DFT results

| compound | symmetry | case | expt. | functional | ionization potential [eV] |
|---|---|---|---|---|---|
| CuI | P-3m1 | sheet, 3 layers | CuI (F-43m): ionisation energy = 5.2 eV | LDA | 5.00 |